Within HSE06, Y4RuIr2 (space group R-3m) is found to have a density of states within about 0.4 eV of the Fermi energy of 0.455 states/eV per atom.

Within r²SCAN, the Br₃CsZn(001) surface (space group No. 12) (11.6 Å thin film) is found to have an E_vac − E_CBM of 2.0 eV.

Within LDA, the point defect Yᵢ× in Ga₅YZn (space group No. 123) (supercell of 28 atoms) is found to have a density of states within about 0.4 eV of the Fermi energy of 0.343 states/eV per atom.

Within LDA (VWN), ClHLu (space group No. 166) is found to have a density of states within about 0.2 eV of the Fermi energy of 0.147 states/eV per atom.

The point defect Si(P) in B8 AlP (6.25% Si substitution) was studied in r²SCAN, where its cell parameter a equals 3.622 angstrom, its length of lattice vector c equals 5.672 angstrom, its mean dopant–neighbour distance over the 6 closest atoms equals 2.569 angstrom and its volume change per atom equals 0.833 %.

Sc2IrRhPt2Zn2 (space group P-4m2) was studied in vdW-DF-cx, where its density of states within about 0.4 eV of the Fermi energy equals 0.399 states/eV per atom.

the S₃SnZr(010) surface (space group No. 62) (7.4 Å thin film) was studied in SG4, where its valence band maximum below the vacuum level equals 5.9 eV.

The point defect Sc(Ir)× in Co₃IrSc₂ (space group No. 166) (supercell of 24 atoms) was studied in r²SCAN, where its density of states within about 0.4 eV of the Fermi energy equals 1.144 states/eV per atom.

Within r²SCAN, Se substituting for S (site 4 of 4) in RbIn5S8 (space group C2/m) (1 in 16) is found to have a cell parameter a of 19.28 angstrom, a b of 3.893 angstrom, a length of lattice vector c of 9.371 angstrom, a mean dopant–neighbour distance over the 3 closest atoms of 2.671 angstrom and a volume change per atom of 1.157 %.

the AlO₃Sn(11-20) surface (space group No. 162) (5.0 Å thin film) was studied in HISS, where its valence band maximum below the vacuum level equals 8.1 eV.

Within r²SCAN, the point defect Oᵢ× in NiO₆V₂ (space group No. 15) (36-atom supercell, elemental reference states) is found to have a formation enthalpy of 1.2 eV.

Within HISS, a (100)-oriented slab of GeLaTa (~8 Å thick, indexed on the ordered crystal's axes, outermost La replaced by Y) (remark: doubtful: this k-mesh is coarse for a metal) is found to have an E_vac − E_F of 3.9 eV.